## amorphous HfO₂ surface with an OH density of 6.7 nm⁻², reaction O-[C2H6ClSi]* + Hf(NMe2)4 → O-Hf(NMe2)3* + [C2H6ClSi]NMe2 (Hf(NMe2)4 = tetrakis(dimethylamido)hafnium) at a full inhibitor layer of dichlorodimethylsilane (bound by SiMe2Cl2 + H* → SiC2H6Cl* + HCl; 3.3 per nm²), in-plane cell area 1.19 nm²
optB88-vdW//r2SCAN+rVV10 results
remark: not checked against measurements; a higher saddle may lie on the way; an unconfirmed saddle; one patch of a glass that a learned potential made
ΔE_TS (vs. separated reactants): 0.70 eV
energy barrier with respect to the adsorbed state: 1.69 eV

## TiN(111) with a full monolayer of O at the next-layer N lattice sites and 1/3 ML H bonded to O, reaction O-[C6H11]* + Hf(NMe2)4 → O-Hf(NMe2)3* + [C6H11]NMe2 (Hf(NMe2)4 = tetrakis(dimethylamido)hafnium) at a full inhibitor layer of 3-hexyne (bound by hexyne + H* → C6H11*; 3.1 per nm²), less one molecule per cell,, in-plane cell area 1.62 nm²
optB88-vdW//r2SCAN+rVV10 results
remark: not checked against measurements; a surface atom is drawn up, over an unknown barrier; from a constrained structure, not a true saddle; other bonds change too
ΔE_TS (vs. separated reactants): 2.46 eV
energy barrier with respect to the adsorbed state: 3.29 eV

## clean Ru(0001) surface, reaction HfCl4 → HfCl3* + Cl* at a full inhibitor layer of butylsilane (bound by SiH3(nBu) → SiC4H10* + H2; 6.3 per nm²), in-plane cell area 1.57 nm²
optB88-vdW//r2SCAN+rVV10 results
remark: not checked against measurements; from a constrained structure, not a true saddle; the inhibitors move aside, over an unknown barrier; the reference layer relaxed to a lower form
ΔE_TS (vs. separated reactants): 4.64 eV
energy barrier with respect to the adsorbed state: 5.11 eV
change in transition-state energy due to the inhibitor (inhibited − uninhibited, most favorable site on each): 6.89 eV

## amorphous SiO₂ surface with an OH density of 4.1 nm⁻², reaction O-[C5H10F3Si]* + Ru(EtCp)2 → O-Ru(EtCp)* + [C5H10F3Si]EtCp (Ru(EtCp)2 = bis(ethylcyclopentadienyl)ruthenium) at a full inhibitor layer of (dimethylamino)dimethyl(3,3,3-trifluoropropyl)silane (bound by SiMe2(C2H4CF3)(NMe2) + H* → SiC5H10F3* + C2H7N; 2.1 per nm²), in-plane cell area 1.45 nm²
optB88-vdW//r2SCAN+rVV10 results
remark: not checked against measurements; a higher saddle may lie on the way; one patch of a glass that a learned potential made; the slab has a lower form
ΔE_TS (vs. separated reactants): 2.32 eV
energy barrier with respect to the adsorbed state: 3.41 eV

## clean Cu(100) surface, reaction Hf(NMe2)4 → C8H23HfN4* + H* (by C-H scission; Hf(NMe2)4 = tetrakis(dimethylamido)hafnium) at a full inhibitor layer of butanethiol (bound by BuSH → C4H9S* + ½ H2; 5.9 per nm²), in-plane cell area 1.01 nm²
optB88-vdW//r2SCAN+rVV10 results
remark: not checked against measurements; a surface atom is drawn up, over an unknown barrier; from a constrained structure, not a true saddle
ΔE_TS (vs. separated reactants): 2.98 eV
energy barrier with respect to the adsorbed state: 3.92 eV

## amorphous Al₂O₃ surface with an OH density of 7.2 nm⁻², reaction O-H* + MoO2Cl2 → O-MoO2Cl* + HCl at a full inhibitor layer of pinacolborane (bound by HBpin + H* → BC6H12O2* + H2; 2.7 per nm²), in-plane cell area 1.11 nm²
HSE06-D3(BJ)//r2SCAN+rVV10 results
remark: not checked against measurements; from a constrained structure, not a true saddle; one patch of a glass that a learned potential made; the slab has a lower form
ΔE_TS (vs. separated reactants): 0.36 eV
energy barrier with respect to the adsorbed state: 1.08 eV

## clean W(110) surface, reaction Ru(tmm)(CO)3 → C7H5O3Ru* + H* (by C-H scission; Ru(tmm)(CO)3 = tricarbonyl(trimethylenemethane)ruthenium) at a full inhibitor layer of aniline (bound by aniline → C6H6N* + ½ H2; 2.7 per nm²), less one molecule per cell,, in-plane cell area 1.48 nm²
r2SCAN+rVV10 results
remark: not checked against measurements
ΔE_TS (vs. separated reactants): -2.70 eV
energy barrier with respect to the adsorbed state: 0.53 eV
change in transition-state energy due to the inhibitor (inhibited − uninhibited, most favorable site on each): 3.08 eV
energy change of reaction from isolated reactants to adsorbed products: -3.56 eV

## hydroxylated rutile SnO2(110), with 4.7 terminal OH and 4.7 bridging OH per nm², reaction O-H* + HfCl4 → O-HfCl3* + HCl at a full inhibitor layer of (dimethylamino)trimethylsilane (bound by SiMe3(NMe2) + H* → SiC3H9* + C2H7N; 2.3 per nm²), 1.29 nm² cell
optB88-vdW//r2SCAN+rVV10 results
remark: not checked against measurements; from a constrained structure, not a true saddle; sensitive to the slab's thickness
ΔE_TS (vs. separated reactants): 1.49 eV
energy barrier with respect to the adsorbed state: 1.88 eV
change in transition-state energy due to the inhibitor (inhibited − uninhibited, most favorable site on each): 2.37 eV

## amorphous Si₃N₄ film surface with NH₂ and NH site densities of 4.3 and 4.3 nm⁻², respectively, reaction [C2H4S2]H* + Hf(NMe2)4 → [C2H4S2]Hf(NMe2)3* + HNMe2 (Hf(NMe2)4 = tetrakis(dimethylamido)hafnium) at a full inhibitor layer of 1,2-ethanedithiol (bound by ethanedithiol + NH2* → C2H5S2* + NH3; 3.4 per nm²), less one molecule per cell,, in-plane cell area 1.16 nm²
rev-vdW-DF2//r2SCAN+rVV10 results
remark: not checked against measurements; its edge-sharing tetrahedra may be unusually reactive; one patch of a glass that a learned potential made; the reference layer relaxed to a lower form; the slab has a lower form
ΔE_TS (vs. separated reactants): -0.57 eV
energy barrier with respect to the adsorbed state: 0.23 eV
energy change of reaction from isolated reactants to adsorbed products: -1.41 eV
ΔE_rxn (separated reactants → separated products): -0.97 eV